Within transition-state theory on HSE06-D3(BJ)//r²SCAN+rVV10, the reaction O-H* + WF6 → O-WF5* + HF at a full inhibitor layer of acetic acid (bound by AcOH + OH* → C2H3O2* + H2O; 5.4 per nm²) on amorphous Al2O3 with 7.2 OH/nm² (1.11 nm² cell, gas at 10 Pa) (remark: not checked against measurements; an unconfirmed saddle; one patch of a glass that a learned potential made; the reference layer relaxed to a lower form; the slab has a lower form; with estimated vibrations) is found to have a log10 of the net turnover frequency in s⁻¹ at 250 °C, neglecting competing reactions of -23.5, a log10 of the net turnover frequency in s⁻¹ at 400 °C, neglecting competing reactions of -18.4 and a log10 of the net turnover frequency in s⁻¹ at 550 °C, neglecting competing reactions of -15.2.
substitutional Cl on Si sites at the MoSi2(110)/TiN(111) interface (tetragonal MoSi2, Ti-terminated TiN) (one solute atom per 0.71 nm², matched at 4:9 surface cells, rotated by 0.1°, TiN strained by 0.9% and 0.6%) was studied in r²SCAN (remark: this method missed its lab check; an idealized interface, with no sites tried inside the TiN; the conductor would break within itself first), where its free-surface minus interface segregation energy per solute atom (Rice-Wang, negative = embrittling), with the solute on the TiN fracture surface equals -4.88 eV and its change in interfacial work of separation ΔW_sep per area, solute on the TiN side after fracture equals -1.10 J/m².
Brittle cleavage along a (111) sheet of Cu solutes occupying Al lattice sites in Al (Fm-3m) (3.63 Cu per nm² or 1 per 4 primitive cells of the plane, neutral cell, cut between atomic planes 2.30 Å apart) was studied in r²SCAN (remark: not checked against measurements), where its change in unrelaxed cleavage energy per Cu atom with respect to the pristine crystal equals 0.15 eV, its ideal cleavage strength (rigid separation) equals 14.5 GPa and its relative change in cohesive strength (peak traction) vs. the pure crystal equals 6.3 %.
A P atom (in PH2; bonded to 2 H, and to Si and Ti of the surface) of reacted PH3 (split into PH2 (on Si and Ti) and H (on Si and Ti)) on clean (001)-oriented C54 TiSi2 surface (coverage 0.64 per nm²) was studied in PBEsol ΔSCF on r²SCAN+rVV10 geometries (remark: not checked against measurements; the thin slab distorts; the surface is metastable, as it has a lower form; other products may be lower), where its P 2p3/2 BE shift from P with 3 bonded H neighbors in PH3 vapor (WF of the adsorbate-free surface added) equals -3.36 eV.
O at the coincidence interface of Ir(111) with N-terminated wurtzite AlN(000-1) (one solute atom per 0.77 nm², matched at 4:3 surface cells, rotated by 30°, AlN strained by 1% and 1%) was studied in RPBE (remark: not checked against measurements; an idealized interface, with no sites tried inside the AlN; a lower, rearranged form isn't counted), where its E_seg at the most favorable segregation site, relative to a substitutional site in bulk Ir (negative if bound) equals -1.92 eV.
TaNi2Te2 (Pnma) (r2SCAN structure, axes b < a < c) was studied in r²SCAN (remark: without dispersion, so weakly bound layers or chains may lie too far apart), where its a-axis ρ₀λ figure of merit in the constant-mean-free-path approximation equals 16.2 ×10⁻¹⁶ Ω m², its ρ₀λ product along b (constant mean free path approximation) equals 15.5 ×10⁻¹⁶ Ω m², its product of bulk resistivity and electron mean free path for current along c, with constant mean free path equals 426 ×10⁻¹⁶ Ω m² and its constant-mean-free-path ρλ (harmonic mean over the three principal axes) equals 23.3 ×10⁻¹⁶ Ω m².
Within PBE0-D3(BJ), the gas-phase reaction Si(NMe2)3(OtBu) → Si(NMe2)3(OH) + Me2C=CH2 (remark: not checked against measurements) is found to have a single-step barrier height in enthalpy at 298 K of 229.8 kJ/mol and a STS − S_reactants at 298 K and 1 bar, single step of 18 J/(mol K).
Within r²SCAN with HSE06 band edges, the point defect As_N in α-GaN (remark: such peaks were too low in GaN) is found to have a free-to-bound emission peak (radiative electron capture, initial q = +1) of 2.02 eV.
Within r²SCAN, B_Si at a 90° Si-core Shockley partial on the (0001) basal plane of SiC (P6_3mc) (4H polytype, Burgers vector 1/3⟨1-100⟩, line along ⟨11-20⟩, glide plane (0001), core structure: glide set, with the double-period reconstruction, one defect per 12.3 Å of line) is found to have a dNN(B), bulk, q = -1 of 1.76 Å and a net charge on the boron atom from Löwdin population analysis, for the bulk defect with total charge -1 of 0.10 e.
The point defect Ti_W in 2H-WSe2 (2H polytype, at the measured lattice, charge -2) was studied in r²SCAN (remark: such values missed their lab check, which had only other elements), where its Se 3d ΔBE (initial state, defective minus perfect crystal, 6-atom average at 2.5 Å from the defect center) equals -1.23 eV, its W 4f ΔBE (initial state, defective minus perfect crystal, 6-atom average at 3.3 Å from the defect center) equals -0.87 eV and its Se 3d ΔBE (initial state, defective minus perfect crystal, 3-atom average at 4.1 Å from the defect center) equals -0.69 eV.
Ethanethiol adsorbed on methylated amorphous SiO2 with 2.8 Si-CH3/nm² and 1.4 OH/nm² (model of SiOCH) (1.45 nm² cell) was studied in ωB97M-V//r²SCAN+rVV10 (remark: not checked against measurements; one patch of a glass that a learned potential made; the slab may have a lower form), where its energy of molecular adsorption, with negative values meaning bound equals -0.63 eV.
Within LAK on r²SCAN geometries, an O atom (bonded to 1 In, 1 Ga and 2 Zn at 1.97 to 2.23 Å) in a-InGaZnO (In:Ga:Zn = 4:2:3) (defect-free, quenched sample 5) (remark: such values missed their lab check; a learned potential made the glass; the sign means little, as η is near 1) is found to have a ¹⁷O quadrupole coupling C_Q (eQV_zz/h) of 1.25 MHz.
Within r²SCAN+rVV10, polar orthorhombic (Pca21) HfO2 with Zr on 75% of the cation sites, with the dopants filling adjacent cation planes in turn, normal to the polar phase's b axis (stress-free, Zr24Hf8O64 cell, uniform polarization reversal with oxygen crossing the cation planes, through Pbcm) (remark: this method missed its lab check; real films switch at far lower fields) is found to have an intrinsic Ec from the steepest slope of the path (forward) of 14.6 MV/cm and an intrinsic coercive field for backward switching, from the steepest slope of the energy path of 14.6 MV/cm.
Within PBEsol on rescaled r²SCAN geometries, a freestanding 0.66-nm-thick (111)-oriented thin film of Rh (Fm-3m) (3 atomic layers, with 8 F atoms/nm² adsorbed in an ordered layer on the top face, 300 K, current along [1-21]) (remark: not checked against measurements) is found to have a width-normalized ballistic conductance at ΔEF = -0.2 eV of 14.6 G₀/nm, a width-normalized ballistic conductance at ΔEF = -0.1 eV of 15.0 G₀/nm, a width-normalized ballistic conductance at ΔEF = +0.1 eV of 13.3 G₀/nm and a width-normalized ballistic conductance at ΔEF = +0.2 eV of 14.1 G₀/nm.
the first transition state in the aqueous cleavage of the Si-N bond of Si(NH2)(OH)2-NHSiH3 (a cluster model of silicon nitride) by acid hydrolysis with H3O⁺ (3 further explicit waters, etchant at 1 mol/L, associative path; at this point: Si-O forms) was studied in ωB97M-V/SMD//B3LYP-D4, where its Wiberg index of the scissile Si–N bond to the leaving group equals 0.82, its IAO-derived charge of the silicon center equals 1.87 e, its IAO charge on the leaving N equals -1.20 e and its WBI of the forming Si–O bond equals 0.09.
Within r²SCAN+rVV10, EtOH adsorbed on Si(100)-(2×1), with one NH2 and one H on each dimer, and every NH2 on the same side of the row (coverage 0.85 per nm², intact) is found to have a distortion energy of the surface on adsorption of 0.05 eV, an energy cost of distorting the adsorbate from its free geometry to its adsorbed geometry of 0.04 eV, an adsorbate-surface interaction energy E_int at the adsorbed geometry of -0.73 eV and a nonlocal dispersion component of E_ads of -0.18 eV.
gaseous Zr(vinyl)(OMe)3 (name: trimethoxo(vinyl)zirconium) was studied in binary-encounter-Bethe (BEB) theory on Hartree-Fock orbitals with an ωB97M-V threshold (remark: not checked against measurements; Hartree-Fock's electronic state may differ from DFT's), where its electron-impact ionization rate constant (Maxwellian EEDF, Te = 2 eV) equals 4.9e-16 m³/s, its electron-impact ionization rate constant (Maxwellian EEDF, Te = 3 eV) equals 3.9e-15 m³/s, its electron-impact ionization rate constant (Maxwellian EEDF, Te = 5 eV) equals 2.6e-14 m³/s and its electron-impact ionization rate constant (Maxwellian EEDF, Te = 10 eV) equals 1.4e-13 m³/s.
the dissociation of adsorbed PF into adsorbed F and P on Al/Ir-terminated IrAl(110) was studied in rev-vdW-DF2 (remark: not checked against measurements; an adsorbate has partly split), where its reaction energy at infinite separation of the adsorbed species equals 0.06 eV.
Within r²SCAN+rVV10, the reaction La-O + H2O → La-OH + H-O of one molecule with one La-O bond in vitreous LaAlO3 (at one 2.48 Å bond picked as typical, with the attacked La bonded to 8 O, and the leaving O to 4 La at angles of 94°, 98° and 147° to the bond) (remark: not checked against measurements; a learned potential made the glass; other bonds change too; the search is unsure in glasses with a metal) is found to have an E(pre-reaction complex) − E(empty glass) − E(free molecule) of -0.26 eV.
Within r²SCAN+rVV10//rev-vdW-DF2, the surface reaction Al(CH3)2Cl* + TiF4* → Al(CH3)2ClF* + TiF3* on the Al-terminated γ-TiAl(110) surface (remark: this method puts whole depositions too far uphill; the energy of spin polarization is rev-vdW-DF2's; the slab's lower magnetic state isn't used) is found to have a reaction energy at infinite separation of the adsorbed species of 0.65 eV.
Within scalar-relativistic LDA, an isolated pair of neutral Cs and Hf atoms (lowest electronic state found, relative to the separate atoms) (remark: not checked against measurements) is found to have an interaction potential at an internuclear distance of 0.9 Å of 473.9 eV, an interaction potential at an internuclear distance of 1 Å of 304.9 eV and an interaction potential at an internuclear distance of 1.1 Å of 200.1 eV.
the fragmentation of a C6 chain adsorbed on Mo(321) into surface-bound CCCCC and an adsorbed carbon monomer (chain-C6: a chain of bare carbon atoms) was studied in optB88-vdW//rev-vdW-DF2 (remark: not checked against measurements), where its reaction energy at infinite separation of the adsorbed species equals -0.33 eV.
Within HSE06 on r²SCAN geometries, an O atom (bonded to 1 Ga and 2 Zn at 1.82 to 1.92 Å) in a-InGaZnO (In:Ga:Zn = 1:3:6) (defect-free, quenched sample 1) (remark: such values missed their lab check; a learned potential made the glass) is found to have a ¹⁷O quadrupole coupling C_Q (eQV_zz/h) of 5.99 MHz.
Within r²SCAN, the point defect B_O in alpha-Ga2O3 (R-3c) is found to have an unpaired electron count at charge +5 of 0.0, an unpaired electron count at charge +3 of 0.0, an unpaired electron count at charge -1 of 0.0, an unpaired electron count at charge -2 of 1 and a B site-projected magnetic moment inside the PAW augmentation sphere, defect charge -2 of 0.29 μB.